DFT results

SrV2O6 in C2/m; r²SCAN; bulk elastic modulus 47 GPa
V₂SiTe₄ in P1̄, triclinic; r2SCAN+rVV10; ΔHf -0.41 eV/atom
Ba₁₀Au₅Al in Fmm2, orthorhombic; r²SCAN; total magnetic moment per atom 0.00 μB/atom
LiFe2F7 in P21/c; r2SCAN+U; ΔHf -2.75 eV/atom
trirutile iron tellurate; r2SCAN+U; density ρ 5.72 g/cm3; energy above the convex hull of competing phases -97 meV/atom
ZrNi₂Al₄Si in I4/mmm, tetragonal; r2SCAN+rVV10; density ρ 5.08 g/cm3; energy above the convex hull of competing phases 61 meV/atom; cohesion energy 5.04 eV/atom; Fermi-level density of states 0.25 per eV per atom
Ag₃Zn₃In in I4mm, tetragonal; r²SCAN; rms Fermi velocity 12.69 10⁵ m/s
Ti₆CN₅ in C2/m, monoclinic; r²SCAN; shear modulus 205 GPa; elastic modulus (E) 497 GPa
LiPdCrO₄ in Imma, orthorhombic, double counting: following, bands: r2scan, kelvin: 600, wavelength: 633; r2SCAN+DMFT at 600 K with no U on the anions, paramagnetic, at long wavelengths; n(ω→0) from DMFT 2.72
Na₄TeO₅ in P1̄, triclinic; r²SCAN; shear modulus 45 GPa; elastic modulus (E) 110 GPa
CsPrCdS₃ in Cmcm, orthorhombic; r2SCAN+rVV10 (remark: 4f moments left out); total magnetic moment per atom 0.00 μB/atom
Cd4BeSe5 in I-4; r2SCAN+rVV10; bulk elastic modulus 58 GPa
V₆GaSi in Pm3̄, cubic; r²SCAN; total magnetic moment per atom 0.29 μB/atom
(C₂H₆)(CH₄)(HCl)₂(PClF₂) in P1, triclinic, (0 1 0) surface; r2SCAN+rVV10 (remark: perhaps lowered by a distortion); γ_surf 0.08 J m-2
Ba₆SrYb₂Al₆O₁₈ in R3̄m, rhombohedral, temperature: 600; Boltzmann equation in r2SCAN; directionally averaged lattice contribution to the thermal conductivity at 600 K (DFT, r2SCAN) 0.90 W/(m K); lattice thermal conductivity along the least conductive direction at 600 K (BTE, r2SCAN) 0.81 W/(m K); lattice thermal conductivity anisotropy ratio κ_max/κ_min at 600 K (BTE, r2SCAN) 1.16; mean phonon Γ/ω at 600 K (r2SCAN BTE) 7.40 %; off-diagonal share of the lattice thermal conductivity at 600 K from r2SCAN Boltzmann transport 56.00 %
In₃Se₄ in C2/m, monoclinic; r2SCAN+rVV10; shear modulus 29 GPa; elastic modulus (E) 73 GPa